Q: What does DFT (r2SCAN) give for Cu4Pd15Sc [P4/mmm, No. 123]?
A: The cell volume per atom is 14.4 Å³ per atom.

Q: What does DFT (r2SCAN) give for RhLaBa2 [P4/nmm, No. 129]?
A: The cell volume per atom is 43.5 Å³ per atom.

Q: What does DFT (r2SCAN) give for Zn9Pt2Ba3 [Immm, No. 71]?
A: The cell volume per atom is 22.4 Å³ per atom.

Task: estimate the DFT (r2SCAN) result for ZnPuPO [R-3m, No. 166].
Answer: cell volume per atom 17.3 Å³ per atom

Task: estimate the r²SCAN+rVV10 result for Bi2MgCaBa [Cmc2_1, No. 36].
Answer: cell volume per atom 34.6 Å³ per atom

Q: What does r²SCAN+U give for Gd3Fe4AmO12 [Pm]?
A: The cell volume per atom is 11.6 Å³ per atom.

Q: What does DFT (r2SCAN) give for Co3Fe4 [Cm, No. 8]?
A: The cell volume per atom is 11.4 Å³ per atom.

Task: estimate the DFT (r2SCAN) result for GaPt6La2 [C2/m, No. 12].
Answer: cell volume per atom 19.1 Å³ per atom

Q: What does DFT (r2SCAN) give for CaCuIn4 [Cmcm]?
A: The cell volume per atom is 23.1 Å³ per atom.

Task: estimate the r²SCAN+rVV10 result for CeIBrF [R3m, No. 160].
Answer: cell volume per atom 28.4 Å³ per atom

Task: estimate the r²SCAN+U result for LiUSiO5 [C2/c].
Answer: cell volume per atom 14.0 Å³ per atom

Q: What does r²SCAN+rVV10 give for Y2CeTl3Te6 [C2/m, No. 12]?
A: The cell volume per atom is 35.0 Å³ per atom.